Calculated properties

| Crystal | Space group | Case | Method | Result |
|---|---|---|---|---|
| rhombohedral La4Hf3O12 | R-3, #148 | - | MACE-MPA-0 (machine-learned potential) | G_VRH 72.61 GPa; aggregate Young's modulus Y (VRH) 186.9 GPa; elastic stiffness constant C11 289.9 GPa; elastic stiffness constant C12 133.3 GPa; elastic stiffness constant C13 92.24 GPa; elastic stiffness constant C33 168.8 GPa |
| monoclinic VPdTe4 | Cm, #8 | nanosheet, number of layers: 1 | r2SCAN+D3(BJ) | E_f -0.23 eV atom⁻¹ |